Si-doped AlSb (F-43m, 2.7×10²⁰ cm⁻³, 1.56% of Al sites substituted), periodically repeated neutral impurities, r2SCAN+rVV10 lattice of the pure host
functional: r²SCAN
remark: not checked against measurements
mean linear lattice strain if the cell were freed: -0.010 %
linear lattice strain per dopant density: -0.37 Å³
calculated change in the band gap from the dopants' lattice strain alone: 0.000 eV

parallel MoSi2N4 bilayer sliding from AbBcBbA BcCaCcB to AbBcBbA CaAbAaC stacking, +2% in-plane biaxial strain, sites labeled bottom to top, uppercase for anions and lowercase for cations
functional: optB86b-vdW
remark: not checked against measurements; this method probably binds layers somewhat too strongly
interlayer binding energy: 26.82 meV/Å²
sliding barrier: 13.72 meV per unit cell
sliding barrier per area: 1.807 meV/Å²

MoO2Cl2* dissociation into MoO2Cl* and Cl* on the Si-terminated (112) surface of tetragonal MoSi2 with 5.6 preadsorbed I atoms per nm², 1.24 nm² of surface per periodic cell
functional: RPBE//rev-vdW-DF2
remark: the surface itself rearranges; the layer rearranges into a higher form than its reference, and a lower one may exist; the search may have missed a lower arrangement of the layer; only an estimate, as no saddle converged; further bonds break past the saddle
energy of the transition state relative to the gas-phase reactant: 1.53 eV
energy of the transition state less that on the clean surface, both relative to the gas: 2.74 eV

non-crystalline In-Zn oxide of metal composition In:Zn = 2:1, Zn atom (bonded to 4 O; 3.74 Å from the defect) at an O vacancy holding two H (charge 0; as two H on metals; the missing O was bonded to 1 In and 2 Zn; nearest metals Zn at 2.0 Å, In at 2.1 Å, Zn at 2.3 Å, In at 3.4 Å and In at 3.4 Å)
functional: HSE06 on r2SCAN geometries
remark: such values missed their lab check; a learned potential made the glass
quadrupole coupling C_Q of ⁶⁷Zn: 14.2 MHz

GaN (gallium mononitride), Li-for-Ga substitution neighboring a Ge-for-Ga substitution (LiGa–GeGa), charge +1, spin 1, about C1 symmetry, nucleus: Ga with 4 N at 1.93 to 1.95 Å, 1.95 Å from the atom with the most spin
functional: HSE06
quadrupole coupling eQVzz/h of ⁶⁹Ga: 14.8 MHz
field-gradient asymmetry η: 0.22
net spin on the atom (in its Voronoi cell): -0.005 electrons
net s spin on the atom (in its PAW sphere): -0.006 electrons
net p spin on the atom (in its PAW sphere): -0.009 electrons
net d spin on the atom (in its PAW sphere): 0.009 electrons

(110) facet of ZnF2, ligand transfer F* + SOCl2 → Cl* + SOFCl, which hands Cl to a top Zn atom (originally bonded to 5 F), simulation cell with a 1.65 nm² cross-section parallel to the surface
functional: RPBE//r2SCAN+rVV10
remark: r2SCAN+rVV10 missed its lab check on barriers; a lower path may exist; a more strongly bound state lies off this path
overall barrier (largest rise from any state to a later one, desorption included): 0.66 eV

first intermediate in the aqueous cleavage of the Si-Si bond of SiF3-Si(SiH3)(GeH3)2 (a cluster model of SiGe) by OH⁻, 3 further explicit waters, etchant at 1 mol/L, associative path; at this point: adduct
functional: B3LYP-D4/C-PCM
Si-Si distance (bond to the leaving group): 2.352 Å
Si-O distance (new bond): 1.672 Å
angle between the new bond and the bond to the leaving group: 121 degrees

monoclinic HfO2 (P21/c), Al on Hf's site next to Lu on Hf's site, charge -1, spin 1/2, about C1 symmetry, nucleus: O with 3 Hf at 2.04 to 2.13 Å, 4.92 Å from the atom with the most spin
functional: DD-PBE0 on HSE06 geometries
remark: this charge is never the stable one
isotropic ¹⁷O hyperfine coupling a: -2.65 MHz
axial ¹⁷O hyperfine coupling b (A∥ = a + 2b): -2.32 MHz
net spin on the atom (in its Voronoi cell): 0.013 electrons

encounter complex in the gas-phase protolytic reaction of InCl3 with HBr yielding InBrCl2 and HCl, multiplicity = 1
functional: ωB97M-V//ωB97X-D3(BJ)
remark: not checked against measurements
enthalpy at 298 K relative to the separated reactants: -33.0 kJ/mol

alpha-cristobalite SiO2 (101) surface carrying 4.9 × 10¹⁴ single silanols/cm², gain peak (mostly the O-H stretch of weakly hydrogen-bonded OH bonded to Ru and Si) in the infrared difference spectrum (after less before, reacting groups only, field normal to the surface, 20 cm-1 line width) of the step O-H* + Ru(EtCp)(dmpd) → O-Ru(dmpd)* + EtCpH (dmpd = 2,4-dimethylpentadienyl), cell covering 1.6 square nanometres
functional: r2SCAN+rVV10
remark: such values missed their lab check in r2SCAN+rVV10; the product may have lower forms
harmonic wavenumber: 3630 cm-1

MoN (Pnma), dissolved Ga, rich limits set by the pure elements or spontaneous vacancies, ignoring other compounds
functional: optB86b-vdW on r2SCAN geometries
remark: the same calculation in r2SCAN missed its lab check; the perfect host can distort, which makes this less sure; this route is in doubt
equilibrium activation energy of diffusion by Mo vacancies, from its most stable site (Mo-rich): 3.78 eV
equilibrium activation energy of diffusion by Mo vacancies, from its most stable site (N-rich): 2.71 eV

a-InGaZnO4 model prepared by cooling at 3 K/ps, O atom (neighbours Ga at 1.77 Å (which has 3 O), Zn at 1.96 Å (4 O), In at 2.19 Å (5 O); 3.48 Å from the defect) at an O vacancy (charge +2; the missing O was bonded to 1 Ga and 2 Zn; nearest metals Zn at 2.2 Å, Ga at 2.7 Å, Zn at 2.8 Å, Zn at 3.0 Å and Ga at 3.5 Å)
functional: LAK ΔSCF on r2SCAN geometries
remark: not checked against measurements; a learned potential made the glass; includes a lasting rearrangement of the glass; without the cell's charged background, about 0.2 eV higher per unit of positive charge
core-level O 1s binding-energy shift (relative to its element's mean in the defect-free film): 0.62 eV

LaF3(0001), ligand transfer F* + BF2Cl → Cl* + BF3, which hands Cl to a top La atom (originally bonded to 9 F), 1.33 nm² cell
functional: ωB97M-V//r2SCAN+rVV10
remark: r2SCAN+rVV10 missed its lab check on barriers; a higher saddle may lie on the way; a lower path may exist; a more strongly bound state lies off this path
overall barrier (largest rise from any state to a later one, desorption included): 0.51 eV

interstitial F in amorphous In-Ga-O with an In/Ga atomic ratio of 1/1, averaged over sites
functional: HSE06 (relaxed in HSE06)
remark: a learned potential made the glass; not checked against measurements; a lower hop is often missed; one hop doesn't show how mobile it is
lowest single-hop barrier (charge -1, F moves to another place): 1.01 eV

P63mc GaN containing 1.2×10²¹ cm⁻³ of B_Ga substitutional defects (2.78% of Ga sites), non-SOC calculation, ordered array of neutral impurities, host at its undoped r2SCAN lattice constants
functional: TASK on r2SCAN geometries
remark: not checked against measurements
number of free carriers per dopant in the host's bands: 0.00

Cu(111) (clean surface), Al atom (bonded to C and 2 Cl, and to 3 Cu of the surface) of intact adsorbed AlMeCl2, coverage = 1.14/nm2
functional: PBEsol ΔSCF on r2SCAN+rVV10 geometries
remark: not checked against measurements
core-level Al 2p3/2 binding-energy shift (relative to Al bonded to C and 2 Cl in gaseous AlMeCl2, after adding the adsorbate-free surface's work function): -3.21 eV

otherwise clean AlAs(110) surface, reaction H* + H* → H2(g) (recombinative desorption) at two top atoms that face each other across a trough (Al-H and As-H), calculated in a cell of 1.36 square nanometers
functional: transition-state theory on r2SCAN+rVV10
remark: this method missed its lab check on barriers
log10 of the rate constant of crossing the barrier in s⁻¹ (400 °C): 9.1
log10 of the rate constant of crossing the barrier in s⁻¹ (550 °C): 9.8
log10 of the rate constant of crossing the barrier in s⁻¹ (700 °C): 10.3

gaseous VH(N(CH3)2)3
functional: ωB97X-D3(BJ)
dipole moment: 2.01 D

InAs (indium monoarsenide) (No. 216), under (110)[001] shear, all other stress components relaxed
functional: PBEsol
true shear stress (at 1.4% shear strain): 0.50 GPa
true shear stress (at 3.5% shear strain): 1.25 GPa
true shear stress (at 7% shear strain): 2.51 GPa
true shear stress (at 10.5% shear strain): 3.73 GPa
true shear stress (at 14% shear strain): 4.87 GPa
true shear stress (at 17.5% shear strain): 5.93 GPa

[Sc(C6H6O7)(H2O)4]⁺ in aqueous solution, distorted pentagonal bipyramidal, singlet, ligand bound by 1 alcohol OH and 2 carboxyl O, protonated at carboxyl O and coordinated alcohol O; ligand, in any protonation state: citrate
functional: ωB97M-V/SMD//B3LYP-D4 with no outer waters
intrinsic atomic orbital charge on Sc: 1.43 e
intrinsic atomic orbital charge on the citrate ligand: -1.18 e
mean intrinsic atomic orbital charge per water ligand: 0.19 e
intrinsic atomic orbital charge on the most positive H: 0.442 e

AlN(0001) surface with 75% of the surface Al sites terminated by NH2 and 25% by NH3, band of the wag of NH2 bonded to Al (mixed with the rock of NH2 bonded to Al; the 2nd highest in wavenumber of 4 such; 2 modes per cell), cell covering 1.0 square nanometres
functional: r2SCAN+rVV10
remark: the slab has an unscreened polarization field
share of the named motion in the band: 49 %

V_N–H pair near the Al2O3/GaN(0001) heterointerface, at a depth of 1.5 Å in GaN, measured from interface 1 between its Ga face (0001) and Al2O3
functional: r²SCAN
remark: one site in one model; the defect moves or rebonds away from this site; includes a wider rearrangement of the stack; its depth differs with its charge; not checked against measurements
binding energy (positive if bound) relative to a free H atom (Fermi level at the CBM of GaN): 1.76 eV

non-crystalline In-Ga oxide of metal composition In:Ga = 1:5, Ga atom (bonded to 6 O; 2.66 Å from the defect) at interstitial H (charge -1; as a hydroxyl; nearest metals Ga at 2.4 Å, Ga at 2.7 Å, In at 2.7 Å, Ga at 2.8 Å and In at 3.2 Å)
functional: HSE06 on r2SCAN geometries
remark: such values missed their lab check; a learned potential made the glass; it may ionize in a larger cell; metals trap two of the electrons, and in HSE06 such forms are almost never as stable as charge +1
quadrupole coupling C_Q of ⁷¹Ga: 31.2 MHz

rutile (titanium(IV) oxide), Ni-for-Ti substitution (NiTi), total magnetic moment 2 μB for q = +2 and 1 μB for q = +1
functional: HISS
remark: the same atoms are lower as another defect; the spin is unsure; one charge is never the lowest (negative U); depends on the cell's size; such values missed their lab check
vertical emission energy if radiative (electron capture at charge +2): 2.04 eV